DFT results

CrGeV6 in Pm-3, cubic (uniaxial strain ε = +1.2% along [001]) was studied in MACE-MPA-0 (machine-learned potential), where its strain energy equals 1.232 meV/atom and its applied uniaxial stress (σ > 0 for tension) equals 2.587 GPa.
Pd3Sn in Fm-3m, cubic was studied in r²SCAN, where its heat of formation equals -0.5 eV atom⁻¹.
Within r²SCAN, As2CdRb4 in R-3m, rhombohedral is found to have a ΘD (elastic) of 132.3 K.
Co3Mn in P-6m2 (on the lattice of Co3Pt) was studied in PBEsol+DMFT, where its maximum long-time d-shell magnetic moment in the paramagnetic phase equals 2.941 μ_B and its max. d-shell μ_inst equals 3.303 μ_B.
Within rVV10, Co3IrNi in Imm2, orthorhombic (ε_biax = -2% in the (010) plane) is found to have a density of states N(E) averaged over approximately EF ± 0.4 eV of 1.371 states/eV per atom, a largest atomic spin magnetic moment of 1.704 μ_B, a strain energy of 9.996 meV/atom and a mean biaxial stress (tension positive) of -6.982 GPa.
Within r²SCAN, BaCaCdP2 in Cmc21 (remark: doubtful) is found to have a mh* (harmonic average over directions) of 0.341 m₀.
Within r²SCAN, Co5Ta3 in Cmmm, orthorhombic is found to have a density of states N(E) averaged over approximately EF ± 0.2 eV of 0.870 states/eV per atom.
Within HSE06, Hf5In3 in Cmmm, orthorhombic is found to have a density of states N(E) averaged over approximately EF ± 0.2 eV of 0.572 states/eV per atom.
Cu2O4Sr in I41/a, tetragonal (sheared by +3.6% between the [110] and [001] axes) was studied in SevenNet-0 (machine-learned potential), where its strain energy equals 1.902 meV/atom and its shear stress equals 1.359 GPa.
zircon-type O4PSc in I41/amd, tetragonal (uniaxial strain ε = +0.8% along [100]) was studied in r²SCAN, where its c lattice constant equals 5.790 Å, its mass density equals 3.666 g/cm³, its nearest-neighbor distance averaged over all atoms equals 1.640 Å, its d_min(Sc–first shell) equals 2.163 Å, its longest Sc–X distance (X = first-shell neighbor) equals 2.262 Å and its mean transverse normal strain equals -0.120 %. When unstrained O4PSc (tetragonal, I41/amd) is measured, a = 6.578, c = 5.79 Å and the density is 3.7 g/cm³.
Ca2HfO6Ti in I4/m, tetragonal (uniaxial strain ε = +2.4% along [100]) was studied in HSE06, where its calculated bandgap energy equals 4.5 eV.
Within vdW-DF2, Ag3CuBr8 in R-3m is found to have a calculated bandgap energy of 0.0 eV.
Within r2SCAN+D4+SOC, C6H6N2O2Te in P-1 (at 1 GPa) is found to have an average volume per atom of 11 A^3/atom.
Within HSE06, As2W in Cmc21, orthorhombic (uniaxial strain ε = -1% along [001]) is found to have a calculated bandgap energy of 0.0 eV.
Within GGA-PBEsol, As2La8S3Sb3 in C2/m, monoclinic (uniaxial strain ε = +1% along [001]) is found to have a density of states N(E) averaged over approximately EF ± 0.4 eV of 0.384 states/eV per atom, a strain energy of 0.696 meV/atom and an applied uniaxial stress (σ > 0 for tension) of 0.771 GPa.
Within MACE-MPA-0 (machine-learned potential), AgInSe2 in Ama2, orthorhombic is found to have a bulk modulus K of 41 GPa. As measured, AgInSe2 (chalcopyrite, I-42d) has a bulk modulus of 42 GPa.
S3Sc2 in Fddd, orthorhombic was studied in PBE0, where its strong-absorption edge at α = 10 × 10⁴ cm⁻¹ equals 3.742 eV, its R at 589 nm equals 20.40 %, its real part of the complex refractive index at 589 nm equals 2.647, its extinction coefficient at 589 nm equals 0.000, its real part of the complex refractive index at 193 nm equals 2.321 and its extinction coefficient at 193 nm equals 1.652.
Within PET-MAD-S 1.6 (machine-learned potential), AgHfMgZr in P4mm, tetragonal is found to have a minimum optical phonon frequency ω_min at the Γ point (imaginary modes negative) of 94.08 cm⁻¹.
Within GGA-PBEsol, Cd4CuPd5 in P4/mmm, tetragonal (+4.5% [110] uniaxial strain, lateral dimensions fixed) is found to have a density of states N(E) averaged over approximately EF ± 0.2 eV of 0.285 states/eV per atom, a strain energy of 19.25 meV/atom and an applied uniaxial stress (σ > 0 for tension) of 8.264 GPa.
Nb2Co2SiGe in P-4m2 (-2.4% uniaxial strain along [001]) was studied in SCAN, where its calculated bandgap energy equals 1.1 eV.
Within HSE06, As2BrCa4I in R-3m, rhombohedral is found to have a calculated minimum direct energy gap of 2.411 eV.
Al3Cu2 in P-3m1, trigonal was studied in PET-OMAD-S (machine-learned potential), where its average volume per atom equals 14 A^3/atom.
CuGa2MnPd4 in P4/mmm, tetragonal was studied in r²SCAN, where its magnetic moment per atom equals 0.0 μB per atom.
Within r²SCAN, Fe4RuTi5 in P4/mmm, tetragonal (uniaxial strain ε = +1.6% along [110]) is found to have a mean transverse normal strain of -0.444 %.
Within r²SCAN, Hg2U in P6/mmm, hexagonal (ε_biax = +3.6% in the (0001) plane) is found to have a density of states N(E) averaged over approximately EF ± 0.2 eV of 0.652 states/eV per atom, an average vF of 3.642 10⁵ m/s, an electron spin polarization in an energy window around EF of 41.46 %, a largest atomic spin magnetic moment of 3.178 μ_B, a strain energy of 27.21 meV/atom and a mean biaxial stress (tension positive) of 4.918 GPa.
PtNi2Pb4 in R-3m was studied in SevenNet-l3i5 (machine-learned potential), where its bulk modulus K equals 76 GPa.
Within LDA, antifluorite Mg2Pb (remark: without LO-TO splitting) is found to have a highest optical phonon frequency at Γ of 205 cm⁻¹.
CaGa2YZn2 in P-3m1, trigonal ((0001)-plane biaxial strain: +2%, cell clamped out of plane) was studied in LDA, where its calculated bandgap energy equals 0.0 eV.
AlGaIn2S4 in C2, monoclinic (100% unlike-species pairs, C2 ordering) was studied in GGA-PBEsol, where its average volume per atom equals 23 A^3/atom.
Within GGA-PBEsol, O2S3SeTe2Zn8 in Pmm2, orthorhombic is found to have a mass density of 5.256 g/cm³, a nearest-neighbor distance averaged over all atoms of 2.203 Å, an a of 3.794 Å, a lattice constant b of 7.675 Å, a c lattice constant of 10.69 Å and an average Zn-site bond length (first coordination sphere) of 2.267 Å.
CrCuTe2 in Cm, monoclinic was studied in LAK (remark: not the ground state), where its density of states N(E) averaged over approximately EF ± 0.4 eV equals 0.257 states/eV per atom and its largest atomic spin magnetic moment equals 3.275 μ_B.
Within HSE06, Mg6NiGa2 in P-62m is found to have an average volume per atom of 19 A^3/atom.